Formula  Symmetry  Functional  Result
TbTiGe  #129  r²SCAN  site-projected moment m(Tb), neglecting 4f moments -0.17 μB; site-projected moment m(Ti), neglecting 4f moments 0.74 μB
GdCrON  #29  r²SCAN  theoretical minimum vertical gap between the valence and conduction bands 0.95 eV